{"formula": "reaction Ru(CH3CH)Cp(CO)2* → RuCp(CO)2* + CH3CH* on Ru(0001)", "xc": "RPBE//rev-vdW-DF2", "remark": "this method puts whole depositions too far uphill", "reaction energy at infinite separation of the adsorbed species [eV]": -1.19}